Computed values

Task: estimate the GGA-PBEsol result for S on As's site in zinc-blende InAs [F-43m] (charge +1) (remark: the host's gap nearly or wholly closes in this functional).
Answer: stretching force constant between S and In (the 4 nearest In) 2.2 eV/Å²